Task: estimate the DFT-PBEsol result for symmetric [1-210] tilt GB on the (10-12) plane in hcp Ru (remark: the same calculation in r2SCAN missed its lab check).
Answer: EGB 1.016 J/m^2

Task: estimate the rev-vdW-DF2 on r2SCAN+rVV10 geometries result for the reaction Si-CH3 + HF → Si-F + CH4 of one molecule with one Si-CH3 bond in Si27C18O45H54 model of porous organosilicate glass (SiCOH) with two methyls for every three silicon atoms (at one 1.84 Å bond picked for a low transition state, with the attacked Si bonded to O at 1.62, O at 1.62, O at 1.63 and C at 1.84 Å, and the leaving C to H at 1.09, H at 1.10, H at 1.10 and Si at 1.84 Å at angles of 110°, 111° and 111° to the bond) (remark: barely checked against measurements; the glass is a bond-switching model; probably about 0.2 eV too low, to judge by coupled cluster on molecules).
Answer: TS energy (relative to the isolated molecule and bare glass) 1.31 eV and Ea (from the molecule's lowest state next to the bond) 1.71 eV